First-principles data

Compound; Symmetry; Method; DOS within ~0.2 eV of E_F [states/eV per atom]; Spin polarization near the Fermi level [%]; Maximum spin magnetic moment on a single atom [Bohr magnetons]
MnCoNi6; C2/m; r²SCAN; 0.869; -66.55; 3.649